{"compound": "CdBe5Se6", "space_group": "P3m1", "method": "LDA", "m_h* (harmonic average over directions) [m0]": 0.508}
{"compound": "FeO₃Sb", "space_group": "R3m", "method": "PBE", "m_h* (harmonic average over directions) [m0]": 1.632, "largest local magnetic moment (spin contribution) [Bohr magnetons]": 3.736}
{"compound": "AlAsIn₂P₂", "space_group": "Imm2", "system": "at the lattice parameters of In₂GaP₂As", "method": "PBE", "m_h* (harmonic average over directions) [m0]": 0.185}
{"compound": "ordered SrHf₀.₅Zr₀.₅O₃", "space_group": "P4/mcc", "method": "PBE", "remark": "doubtful", "m_h* (harmonic average over directions) [m0]": 2.503}
{"compound": "K₂O₆SbTa", "space_group": "P4/mmm", "method": "LDA", "remark": "doubtful: the gap is so narrow that the bands may be inverted", "m_h* (harmonic average over directions) [m0]": 1.512}
{"compound": "Al₂AsGa₄P₅", "space_group": "Cm", "system": "+2% (001) biaxial strain", "method": "PBE", "m_h* (harmonic average over directions) [m0]": 0.284}
{"compound": "WMo3O12", "space_group": "Pm", "system": "+1.5% uniaxial strain along [100]", "method": "vdW-DF-cx", "m_h* (harmonic average over directions) [m0]": 1.779}
{"compound": "Zn5Se3Te2", "space_group": "Imm2", "system": "+2% uniaxial strain along [001]", "method": "r2SCAN", "m_h* (harmonic average over directions) [m0]": 0.386, "E(ε) − E(0) [meV/atom]": 1.474, "uniaxial stress (+ tensile, − compressive) [GPa]": 0.978}
{"compound": "zirconium silicate (ZrSiO₄)", "space_group": "P4/nbm", "system": "+3% shear, axes [100] and [001]", "method": "PBEsol", "remark": "doubtful", "m_h* (harmonic average over directions) [m0]": 1.900}
{"compound": "zinc blende silver bromide", "system": "+1.5% (001) biaxial strain", "method": "GFN1-xTB (tight binding)", "m_h* (harmonic average over directions) [m0]": 1.328, "E(ε) − E(0) [meV/atom]": 0.817, "average in-plane normal stress (+ tensile, − compressive) [GPa]": 0.280, "experimental value": "unstrained AgBr (Fm-3m): hole mass = 0.79 m_e (single crystal, polaron mass; one of two values from band anisotropy, cyclotron resonance)"}
{"compound": "KLaSn₂O₆ (potassium lanthanum tin oxide)", "space_group": "P4/mmm", "method": "PBEsol", "remark": "doubtful", "m_h* (harmonic average over directions) [m0]": 1.991}
{"compound": "ordered CaZr₀.₅Ti₀.₅O₃", "space_group": "P4/mmm", "method": "MS2", "remark": "doubtful", "m_h* (harmonic average over directions) [m0]": 1.338}